Simulation summary

According to DFT (r2SCAN), MoPdPt in #59 has a real part of the relative permittivity at 633 nm of 4.7 and an absorptive part ε<sub>2</sub> of the complex permittivity for 633 nm light of 36.
According to DFT (r2SCAN), Sc<sub>5</sub>Mg<sub>2</sub>Ir<sub>2</sub>In in #127 has a real part of the relative permittivity at 633 nm of -0.41 and an absorptive part ε<sub>2</sub> of the complex permittivity for 633 nm light of 15.
At the DFT (r2SCAN) level, Sc<sub>5</sub>Co<sub>4</sub>Rh in #123 shows a real part of the relative permittivity at 633 nm of 3.2 and an absorptive part ε<sub>2</sub> of the complex permittivity for 633 nm light of 16.
According to DFT (r2SCAN), Sc<sub>4</sub>AuPSe<sub>2</sub> in #10 has a real part of the relative permittivity at 633 nm of 2.7 and an absorptive part ε<sub>2</sub> of the complex permittivity for 633 nm light of 8.9.
At the DFT (r2SCAN) level, Ba<sub>2</sub>ScTiS<sub>6</sub> in #166 shows a real part of the relative permittivity at 633 nm of 4.9 and an absorptive part ε<sub>2</sub> of the complex permittivity for 633 nm light of 7.3.
At the DFT (r2SCAN) level, La<sub>4</sub>RuIr in #65 shows a real part of the relative permittivity at 633 nm of -2.6 and an absorptive part ε<sub>2</sub> of the complex permittivity for 633 nm light of 18.
According to DFT (r2SCAN), Mg<sub>3</sub>Ir<sub>5</sub>B<sub>2</sub> in #127 has a real part of the relative permittivity at 633 nm of -2.6 and an absorptive part ε<sub>2</sub> of the complex permittivity for 633 nm light of 11.
According to DFT (r2SCAN), Mg<sub>6</sub>In<sub>5</sub>Sn in #65 has a real part of the relative permittivity at 633 nm of -24 and an absorptive part ε<sub>2</sub> of the complex permittivity for 633 nm light of 31.
At the DFT (r2SCAN) level, Y<sub>2</sub>RhIrIn<sub>4</sub> in #38 shows a real part of the relative permittivity at 633 nm of 0.77 and an absorptive part ε<sub>2</sub> of the complex permittivity for 633 nm light of 17.
According to DFT (r2SCAN), V<sub>2</sub>WRh<sub>5</sub> in #55 has a real part of the relative permittivity at 633 nm of -8.5 and an absorptive part ε<sub>2</sub> of the complex permittivity for 633 nm light of 42.
According to r2SCAN+rVV10, Hg2TaF6 in Cmmm has a real part of the relative permittivity at 633 nm of 0.26 and an absorptive part ε<sub>2</sub> of the complex permittivity for 633 nm light of 0.15.
According to DFT (r2SCAN), LaSc<sub>2</sub>O<sub>4</sub> in #63 has a real part of the relative permittivity at 633 nm of 0.68 and an absorptive part ε<sub>2</sub> of the complex permittivity for 633 nm light of 0.97.
According to DFT (r2SCAN), ordered IrIn<sub>0.5</sub>Ga<sub>0.5</sub> in #123 has a real part of the relative permittivity at 633 nm of 0.91 and an absorptive part ε<sub>2</sub> of the complex permittivity for 633 nm light of 12.
According to DFT (r2SCAN), Sr3Pt2Ga4 in C2/m has a real part of the relative permittivity at 633 nm of -2.5 and an absorptive part ε<sub>2</sub> of the complex permittivity for 633 nm light of 15.
According to DFT (r2SCAN), CsBaHg<sub>4</sub> in #191 has a real part of the relative permittivity at 633 nm of 0.36 and an absorptive part ε<sub>2</sub> of the complex permittivity for 633 nm light of 13.
According to DFT (r2SCAN), MgHf<sub>2</sub>Pd<sub>3</sub> in #164 has a real part of the relative permittivity at 633 nm of -3.8 and an absorptive part ε<sub>2</sub> of the complex permittivity for 633 nm light of 6.8.